DFT results

compound & symmetry & functional & result \\
\hline
KBi3O4Br2 & Amm2 & r2SCAN + spin-orbit coupling & valence spin splitting 27 meV; conduction spin splitting 290 meV; conduction spin splitting coefficient α 1.6 eV Å \\
In4AtBr3 & Cmmm & r2SCAN + spin-orbit coupling & valence spin splitting 0.00 meV; valence spin splitting coefficient α 0.00 eV Å; conduction spin splitting 0.00 meV; conduction spin splitting coefficient α 0.00 eV Å \\
olivine-type Mg$_2$GeS$_4$ & - & r2SCAN + spin-orbit coupling & valence spin splitting 0.00 meV; valence spin splitting coefficient α 0.00 eV Å; conduction spin splitting 0.00 meV; conduction spin splitting coefficient α 0.00 eV Å \\
monoclinic Ac(NO$_3$)$_2$Br & C2/c & r2SCAN + spin-orbit coupling & valence spin splitting 0.00 meV; valence spin splitting coefficient α 0.00 eV Å; conduction spin splitting 0.00 meV; conduction spin splitting coefficient α 0.00 eV Å \\